First-principles data

r2SCAN+rVV10 gives CsNaSe in #129 a magnetic moment of 0.00 μB per atom.
vdW-DF3-opt2 gives geikielite (magnesium metatitanate) in #148 a magnetic moment of 0.00 μB per atom.
DFT-r2SCAN gives Dy$_2$CuP$_2$ in #194 (remark: 4f moments left out) a magnetic moment of 0.00 μB per atom.
DFT-r2SCAN predicts that KScSn$_2$O$_6$ in #12 has a magnetic moment of 0.00 μB per atom.
DFT-r2SCAN predicts that CaMo2Al4H in I4/mmm has a magnetic moment of 0.00 μB per atom.
DFT-r2SCAN gives Al$_4$Sb$_2$O$_9$ in #150 a magnetic moment of 0.00 μB per atom.
DFT-r2SCAN predicts that NaLi2Zn3Sb3 in P3m1 has a magnetic moment of 0.00 μB per atom.
DFT-r2SCAN predicts that triclinic hilgardite (Ca$_2$B$_5$O$_9$Cl·H$_2$O) in #1 has a magnetic moment of 0.00 μB per atom.